At the r2SCAN+rVV10 level, triclinic Tl4H4Te2O10·10H2O (P-1) shows a theoretical minimum direct band gap with spin-orbit coupling of 3.76 eV.
According to r2SCAN+rVV10, orthorhombic KHgOCl (Pmma) has a theoretical minimum direct band gap with spin-orbit coupling of 2.87 eV.
At the r2SCAN+rVV10 level, orthorhombic Rb4Au2BiSb (Amm2) shows a theoretical minimum direct band gap with spin-orbit coupling of 1.27 eV.
At the r2SCAN+rVV10 level, Rb2Hg2ThI6 (C2/m) shows a theoretical minimum direct band gap with spin-orbit coupling of 2.62 eV.
At the r2SCAN+rVV10 level, triclinic C13H9IN2O2 (P-1) shows a theoretical minimum direct band gap with spin-orbit coupling of 1.96 eV.
According to r2SCAN+rVV10, trigonal RbAgPtBr6 (P312) has a theoretical minimum direct band gap with spin-orbit coupling of 1.23 eV.
At the r2SCAN+rVV10 level, rhombohedral Tl4CaBr6 (R-3c) shows a theoretical minimum direct band gap with spin-orbit coupling of 3.20 eV.
At the r2SCAN+rVV10 level, monoclinic Cs2Li2SnCl6 (C2/m) shows a theoretical minimum direct band gap with spin-orbit coupling of 3.81 eV.
At the r2SCAN+rVV10 level, SnN2F4 (P-1) shows a theoretical minimum direct band gap with spin-orbit coupling of 5.09 eV.
At the r²SCAN level, monoclinic Ra(IO3)2 (C2/c) shows a theoretical minimum direct band gap with spin-orbit coupling of 4.21 eV.
At the r2SCAN+rVV10 level, monoclinic Zn2HfCl8 (C2/m) shows a theoretical minimum direct band gap with spin-orbit coupling of 3.83 eV.
According to r²SCAN, monoclinic BaTe3O8 (C2/c) has a theoretical minimum direct band gap with spin-orbit coupling of 3.22 eV.
According to r2SCAN+rVV10, tetragonal Cs2CaMgBi2 (P-4m2) has a theoretical minimum direct band gap with spin-orbit coupling of 0.75 eV.
At the r2SCAN+rVV10 level, trigonal RbHgIrCl6 (P312) shows a theoretical minimum direct band gap with spin-orbit coupling of 2.30 eV.
At the r2SCAN+rVV10 level, rhombohedral TlScIn2Cl6 (R-3) shows a theoretical minimum direct band gap with spin-orbit coupling of 3.03 eV.
According to r2SCAN+rVV10, monoclinic Tl4TiSe4 (P2_1/c) has a theoretical minimum direct band gap with spin-orbit coupling of 2.10 eV.